monoclinic LaTe6Y3 [P2_1/m, monoclinic] was studied in r²SCAN+rVV10, where its electrons per atom (filled shells, Te 5p) equals 4.6 and its band centre from the valence band top (filled shells, Te 5p) equals -2.37 eV.
Within r²SCAN+rVV10, trigonal As2Cd2Sr [P-3m1, trigonal] is found to have an electrons per atom (filled shells, Cd 4d) of 10, a band centre from the valence band top (filled shells, Cd 4d) of -8.89 eV, an electrons per atom (filled shells, As 4s) of 1.8, a band centre from the valence band top (filled shells, As 4s) of -10.64 eV, an electrons per atom (filled shells, As 4p) of 4.8 and a band centre from the valence band top (filled shells, As 4p) of -2.32 eV.
Ni2In-type Rb2S was studied in r²SCAN+rVV10, where its electrons per atom (filled shells, Rb 4p) equals 6.0, its band centre from the valence band top (filled shells, Rb 4p) equals -11.22 eV, its electrons per atom (filled shells, S 3p) equals 5.4 and its band centre from the valence band top (filled shells, S 3p) equals -0.62 eV.
Within r²SCAN+U, Na4CoTeO6 [P2/c] is found to have an electrons per atom (filled shells, Co 3d) of 7.2, a band centre from the valence band top (filled shells, Co 3d) of -2.33 eV, an electrons per atom (filled shells, Te 5s) of 0.7, a band centre from the valence band top (filled shells, Te 5s) of -9.36 eV, an electrons per atom (filled shells, Te 5p) of 1.3 and a band centre from the valence band top (filled shells, Te 5p) of -5.38 eV.
monoclinic Ga4La3Mg2 [C2/m, monoclinic] was studied in r2SCAN, where its electrons per atom (filled shells, Ga 4p) equals 2.5 and its band centre from the Fermi level (filled shells, Ga 4p) equals -1.61 eV.
Within r2SCAN, tetragonal AuMg2Ni2Zn5 [P4/mbm, tetragonal] is found to have an electrons per atom (filled shells, Ni 3d) of 9.2, a band centre from the Fermi level (filled shells, Ni 3d) of -1.88 eV, an electrons per atom (filled shells, Au 5d) of 9.8, a band centre from the Fermi level (filled shells, Au 5d) of -5.29 eV, an electrons per atom (filled shells, Zn 3d) of 10 and a band centre from the Fermi level (filled shells, Zn 3d) of -7.78 eV.
SrPt4Ga2 [P42/mnm] was studied in r2SCAN, where its electrons per atom (filled shells, Pt 5d) equals 9.0, its band centre from the Fermi level (filled shells, Pt 5d) equals -3.28 eV, its electrons per atom (filled shells, Ga 4s) equals 1.3, its band centre from the Fermi level (filled shells, Ga 4s) equals -7.15 eV, its electrons per atom (filled shells, Ga 4p) equals 2.3 and its band centre from the Fermi level (filled shells, Ga 4p) equals -3.77 eV.
Within r2SCAN, tetragonal CNiSiY [P4/nmm, tetragonal] is found to have an electrons per atom (filled shells, Y 4d) of 1.9, an electrons per atom (filled shells, Ni 3d) of 8.9, a band centre from the Fermi level (filled shells, Ni 3d) of -2.40 eV, an electrons per atom (filled shells, Si 3p) of 2.8, an electrons per atom (filled shells, C 2p) of 3.4 and a band centre from the Fermi level (filled shells, C 2p) of -2.49 eV.
orthorhombic NbOs2Ta3 [Cmmm, orthorhombic] was studied in r2SCAN, where its electrons per atom (filled shells, Ta 5d) equals 3.9, its band centre from the Fermi level (filled shells, Ta 5d) equals -3.18 eV, its electrons per atom (filled shells, Nb 4d) equals 4.5, its band centre from the Fermi level (filled shells, Nb 4d) equals -2.27 eV, its electrons per atom (filled shells, Os 5d) equals 6.9 and its band centre from the Fermi level (filled shells, Os 5d) equals -3.69 eV.
Within r2SCAN, orthorhombic AlGa2NiPt2Zr3 [Amm2, orthorhombic] is found to have an electrons per atom (filled shells, Ga 4s) of 1.2, a band centre from the Fermi level (filled shells, Ga 4s) of -7.06 eV, an electrons per atom (filled shells, Ga 4p) of 2.5, a band centre from the Fermi level (filled shells, Ga 4p) of -3.20 eV, an electrons per atom (filled shells, Al 3p) of 2.4 and a band centre from the Fermi level (filled shells, Al 3p) of -3.28 eV.
tetragonal Na4O5Pa [I4/m, tetragonal] was studied in r2SCAN, where its electrons per atom (filled shells, Pa 6d) equals 1.7, its band centre from the Fermi level (filled shells, Pa 6d) equals -2.76 eV, its electrons per atom (filled shells, Pa 5f) equals 1.6, its band centre from the Fermi level (filled shells, Pa 5f) equals -1.52 eV, its electrons per atom (filled shells, O 2p) equals 4.8 and its band centre from the Fermi level (filled shells, O 2p) equals -1.69 eV.
monoclinic Ga4Mn3 [C2/m, monoclinic] was studied in r2SCAN, where its electrons per atom (filled shells, Mn 3d) equals 5.7, its band centre from the Fermi level (filled shells, Mn 3d) equals -2.66 eV, its electrons per atom (filled shells, Ga 4s) equals 1.2, its band centre from the Fermi level (filled shells, Ga 4s) equals -6.76 eV, its electrons per atom (filled shells, Ga 4p) equals 2.4 and its band centre from the Fermi level (filled shells, Ga 4p) equals -3.50 eV.
Within r2SCAN, Y2Rh2Cu15 [R-3m] is found to have an electrons per atom (filled shells, Y 4d) of 2.2, a band centre from the Fermi level (filled shells, Y 4d) of -2.86 eV, an electrons per atom (filled shells, Rh 4d) of 8.6, a band centre from the Fermi level (filled shells, Rh 4d) of -2.38 eV, an electrons per atom (filled shells, Cu 3d) of 9.8 and a band centre from the Fermi level (filled shells, Cu 3d) of -3.13 eV.
NbOIBrCl [C2] was studied in r²SCAN+rVV10, where its electrons per atom (filled shells, Nb 4d) equals 3.0, its band centre from the valence band top (filled shells, Nb 4d) equals -3.68 eV, its electrons per atom (filled shells, O 2p) equals 4.7, its band centre from the valence band top (filled shells, O 2p) equals -3.79 eV, its electrons per atom (filled shells, I 5p) equals 5.1 and its band centre from the valence band top (filled shells, I 5p) equals -1.37 eV.
Within r2SCAN, hexagonal BaIn4Pd6 [P-6m2, hexagonal] is found to have an electrons per atom (filled shells, Ba 5p) of 5.9, a band centre from the Fermi level (filled shells, Ba 5p) of -13.48 eV, an electrons per atom (filled shells, Pd 4d) of 9.4, a band centre from the Fermi level (filled shells, Pd 4d) of -2.83 eV, an electrons per atom (filled shells, In 5s) of 1.2 and a band centre from the Fermi level (filled shells, In 5s) of -5.69 eV.
Within r²SCAN+rVV10, orthorhombic C8H4F3NO3 [Pnma, orthorhombic] is found to have an electrons per atom (filled shells, N 2p) of 2.0, a band centre from the valence band top (filled shells, N 2p) of -7.10 eV, an electrons per atom (filled shells, F 2p) of 5.2 and a band centre from the valence band top (filled shells, F 2p) of -4.99 eV.
La2Rh4Sn3Ge [P-4m2] was studied in r2SCAN, where its electrons per atom (filled shells, Sn 5s) equals 1.3, its band centre from the Fermi level (filled shells, Sn 5s) equals -7.90 eV, its electrons per atom (filled shells, Sn 5p) equals 2.6, its band centre from the Fermi level (filled shells, Sn 5p) equals -3.04 eV, its electrons per atom (filled shells, Ge 4s) equals 1.4 and its band centre from the Fermi level (filled shells, Ge 4s) equals -8.76 eV.
Within r2SCAN, Y2MgCu2 [Cmmm] is found to have an electrons per atom (filled shells, Y 4d) of 2.3, a band centre from the Fermi level (filled shells, Y 4d) of -1.79 eV, an electrons per atom (filled shells, Cu 3d) of 9.7 and a band centre from the Fermi level (filled shells, Cu 3d) of -3.40 eV.
Within r²SCAN+U, Zn2MnWO6 [P21/c] is found to have an electrons per atom (filled shells, O 2p) of 5.1 and a band centre from the valence band top (filled shells, O 2p) of -3.97 eV.
ZnIrTaO6 [P42nm] was studied in r2SCAN, where its electrons per atom (filled shells, O 2p) equals 4.9 and its band centre from the valence band top (filled shells, O 2p) equals -3.94 eV.
Within r2SCAN, triclinic CrNi4Pt7 [P-1, triclinic] is found to have an electrons per atom (filled shells, Cr 3d) of 4.9, a band centre from the Fermi level (filled shells, Cr 3d) of -2.34 eV, an electrons per atom (filled shells, Ni 3d) of 8.7, a band centre from the Fermi level (filled shells, Ni 3d) of -2.09 eV, an electrons per atom (filled shells, Pt 5d) of 9.0 and a band centre from the Fermi level (filled shells, Pt 5d) of -3.70 eV.
monoclinic F8Pu2Rb [C2/m, monoclinic] was studied in r²SCAN+U, where its electrons per atom (filled shells, F 2p) equals 5.5 and its band centre from the Fermi level (filled shells, F 2p) equals -5.18 eV.
Within r2SCAN, Y3Ni2Ag [P4/mmm] is found to have an electrons per atom (filled shells, Y 4d) of 2.2, a band centre from the Fermi level (filled shells, Y 4d) of -2.03 eV, an electrons per atom (filled shells, Ni 3d) of 8.9, a band centre from the Fermi level (filled shells, Ni 3d) of -1.83 eV, an electrons per atom (filled shells, Ag 4d) of 9.7 and a band centre from the Fermi level (filled shells, Ag 4d) of -5.30 eV.
orthorhombic O3Rb2Zr [Cmcm, orthorhombic] was studied in r2SCAN, where its electrons per atom (filled shells, Rb 4p) equals 6.0, its band centre from the valence band top (filled shells, Rb 4p) equals -9.64 eV, its electrons per atom (filled shells, Zr 4d) equals 2.0, its band centre from the valence band top (filled shells, Zr 4d) equals -2.03 eV, its electrons per atom (filled shells, O 2p) equals 5.1 and its band centre from the valence band top (filled shells, O 2p) equals -1.19 eV.
Within r²SCAN+rVV10, trigonal Br8FrIn3 [P-3m1, trigonal] is found to have an electrons per atom (filled shells, In 5s) of 1.2, a band centre from the valence band top (filled shells, In 5s) of -3.74 eV, an electrons per atom (filled shells, In 5p) of 1.2, an electrons per atom (filled shells, Br 4p) of 5.4 and a band centre from the valence band top (filled shells, Br 4p) of -1.65 eV.
Within r2SCAN, tetragonal AlGe3La2Zn4 [P-4m2, tetragonal] is found to have an electrons per atom (filled shells, Al 3p) of 2.5, a band centre from the Fermi level (filled shells, Al 3p) of -3.43 eV, an electrons per atom (filled shells, Ge 4s) of 1.5, a band centre from the Fermi level (filled shells, Ge 4s) of -9.27 eV, an electrons per atom (filled shells, Ge 4p) of 3.5 and a band centre from the Fermi level (filled shells, Ge 4p) of -3.52 eV.
cubic AgHf4Te8 [F-43m, cubic] was studied in r²SCAN+rVV10, where its electrons per atom (filled shells, Ag 4d) equals 9.9, its band centre from the Fermi level (filled shells, Ag 4d) equals -4.90 eV, its electrons per atom (filled shells, Hf 5d) equals 2.8, its electrons per atom (filled shells, Te 5s) equals 1.8, its band centre from the Fermi level (filled shells, Te 5s) equals -11.76 eV and its electrons per atom (filled shells, Te 5p) equals 4.5.
tetragonal Ga8NiSc2 [P4/mmm, tetragonal] was studied in r2SCAN, where its electrons per atom (filled shells, Ga 4p) equals 2.1 and its band centre from the Fermi level (filled shells, Ga 4p) equals -4.07 eV.
Within r2SCAN, YV6Ge6 [P6/mmm] is found to have an electrons per atom (filled shells, Ge 4p) of 2.9 and a band centre from the Fermi level (filled shells, Ge 4p) of -3.00 eV.
tetragonal La8Sb5Se [I-4, tetragonal] was studied in r²SCAN+rVV10, where its electrons per atom (filled shells, Sb 5p) equals 3.6, its band centre from the Fermi level (filled shells, Sb 5p) equals -2.54 eV, its electrons per atom (filled shells, Se 4p) equals 4.4 and its band centre from the Fermi level (filled shells, Se 4p) equals -4.28 eV.
cubic Au6Ba12Mg [Im-3, cubic] was studied in r2SCAN, where its electrons per atom (filled shells, Ba 5p) equals 6.0, its band centre from the Fermi level (filled shells, Ba 5p) equals -14.49 eV, its electrons per atom (filled shells, Au 5d) equals 9.8 and its band centre from the Fermi level (filled shells, Au 5d) equals -4.66 eV.
teepleite (BClH4Na2O4) was studied in r2SCAN, where its electrons per atom (filled shells, H 1s) equals 0.4, its band centre from the valence band top (filled shells, H 1s) equals -5.65 eV, its electrons per atom (filled shells, B 2p) equals 1.1, its band centre from the valence band top (filled shells, B 2p) equals -4.97 eV, its electrons per atom (filled shells, O 2p) equals 5.0 and its band centre from the valence band top (filled shells, O 2p) equals -2.88 eV.